amorphous InGaZnO4 (cooled at 3 K/ps), O atom (bonded to 2 In, 1 Ga and 1 Zn; 2.66 Å from the defect) at interstitial H (charge +1; as a hydroxyl; nearest metals Zn at 2.4 Å, Zn at 2.4 Å, In at 2.6 Å, Zn at 2.7 Å and In at 2.9 Å) by LAK on r2SCAN geometries (remark: such values missed their lab check; a learned potential made the glass) => C_Q(¹⁷O) -2.54 MHz